Calculations on Ba$_{2}$Sb$_{3}$AsP$_{2}$ (P1, No. 1) with HSE06 hybrid DFT yield an energy of mixing ΔE$_{mix}$ (reference states: BaAs$_{2}$P and BaSb$_{2}$P, both in space group C2/m) of 9.994 meV per atom.

Calculations on Co$_{2}$Pt$_{2}$Ni$_{3}$ (C2/m, No. 12) with EAM (force field) yield a lowest Γ-point phonon frequency excluding acoustic modes (imaginary reported as negative) of 83.21 cm-1.